Calculated properties

When MoAu₆Al [P4/mmm, #123] is calculated with r2SCAN meta-GGA (remark: not the ground state), the energy of formation is 0.11 eV/atom.

We ran DFT (PBEsol) on Sr₂HfTe₄ [Pbam, #55] and found that its volume is 33.6 Å³/atom.